At the HSE06+D3 level, InSbS4 (P2/m) (-1.5% uniaxial strain along [010]) shows a lattice constant a of 6.055 Å, a lattice constant b of 3.593 Å, a lattice constant c of 6.389 Å, a density of 4.359 g/cm³, a mean distance to the nearest neighbour of 2.513 Å and a shortest distance from In to its first shell of neighbours of 2.585 Å.

According to HSE06+D3, 2H-CrS2 has a theoretical band gap of 1.29 eV.

At the HSE level, VRh2Cu (Ama2) shows a density of states within about 0.2 eV of the Fermi level of 0.311 states/eV per atom.

According to rVV10, ZrTiSe5S (Pm) has a bulk modulus of 37 GPa.